a shorted capacitor of polar (Pca21) HfO2 (001) between N-ended ZrN(111) electrodes, 8 cation planes thick, rock-salt ZrN strained to fit the film, abrupt single-domain model, polarization counted from cubic fluorite by r2SCAN+rVV10 (remark: the same calculation in HSE06 missed its lab check; the electrode is strained by up to 6.9%; an electrode reconstructed) → hole barrier (interface that the polarization points toward) 1.04 eV